First-principles data

When the (100) face of tetragonal TiVAs (space group P4/nmm) (7.1 Å thick film) is calculated with r²SCAN+D3(BJ)+SOC, the electron work function is 4.00 eV.
When the (110) face of tetragonal Cu₄Si (space group I4/m) (7.9 Å thick film) is calculated with r²SCAN, the electron work function is 3.97 eV.
When the (010) face of orthorhombic Sc₃GeTe₂ (space group Fddd) (8.5 Å thick film) is calculated with HSE, the electron work function is 3.45 eV.
We ran r²SCAN+rVV10 on the (001) face of monoclinic RhAsP (space group P2₁/c) (11.0 Å thick film) and found that its electron work function is 5.02 eV.
We ran TM on a (10-10) film of K2AlF6 (about 10 Å thick (on the ordered crystal's own axes), with Rb for the outermost K) and found that its electron work function is 6.93 eV.
We ran r²SCAN on the (001) face of tetragonal RhCo₂ (space group P4/nmm) (10.4 Å thick film) and found that its electron work function is 4.89 eV.
When a (101) film of FeAu4 (about 8 Å thick ({551} on the underlying cubic axes)) is calculated with LDA, the electron work function is 5.28 eV.
When the (110) face of tetragonal Hf₃Pd₅ (space group P4/mmm) (7.2 Å thick film) is calculated with GGA-PBEsol, the electron work function is 4.29 eV.
We ran r²SCAN on the (10-11) face of rhombohedral La₄InGa₂ (space group R-3m) (13.4 Å thick film) and found that its electron work function is 2.65 eV.
When the (0001) face of rhombohedral Ti₃Nb₂Al₂ (space group R-3m) (13.3 Å thick film) is calculated with GAM, the electron work function is 3.05 eV.
We ran GGA-PBEsol on a (110) film of ScAu (about 14 Å thick, with Mn for the outermost Sc) and found that its electron work function is 4.20 eV.
We ran r²SCAN on the (101) face of tetragonal Ru₂CoCuAl₂ (space group P4/mmm) (8.3 Å thick film) and found that its electron work function is 4.22 eV.
We ran HISS on the (0001) face of rhombohedral Ta₃Mo₄ (space group R-3m) (19.5 Å thick film) and found that its electron work function is 3.91 eV.
When the (100) surface of TaAsTe (space group Immm) (3.6 Å film) is calculated with vdW-DF-C09, the electron work function is 4.27 eV.
We ran SCAN+rVV10 on the (11-20) face of rhombohedral Mg₈LaSb₆ (space group R-3) (8.1 Å thick film) and found that its electron work function is 4.11 eV.
When a slab model of the (110) surface of AuZn₂Ga (ca. 7 Å thick) is calculated with HSE (remark: doubtful), the electron work function is 4.43 eV.
When the (010) surface of La5Ag4 (space group C2/m) (8.0 Å film) is calculated with GGA-PBEsol, the electron work function is 2.99 eV.
We ran r²SCAN+SOC on the (11-20) face of rhombohedral LaPd₂Ga (space group R-3m) (6.6 Å thick film) and found that its electron work function is 3.52 eV.
When the (110) surface of Sc3CoZn2 (space group P4/mmm) (6.8 Å film) is calculated with HSE (remark: doubtful), the electron work function is 3.80 eV.
When the point defect Al_Pt in a sheet of HfSnPtS₆ (substituted fraction x = 1/4) is calculated with N12, the electron work function is 6.53 eV.
When the (110) surface of Hf2TiNi (space group P4/mmm) (11.0 Å film) is calculated with HSE, the electron work function is 3.76 eV.
When the (110) face of cubic HfAuCuZn (space group F-43m) (4.5 Å thick film) is calculated with MVS, the electron work function is 4.32 eV.
We ran GGA-PBEsol on the (110) surface of CuAlGe (space group F-43m) (4.1 Å film) (remark: doubtful) and found that its electron work function is 4.52 eV.
When the (110) face of tetragonal Ta₂Ru₃Al (space group P4/mmm) (8.8 Å thick film) is calculated with GGA-PBEsol, the electron work function is 4.69 eV.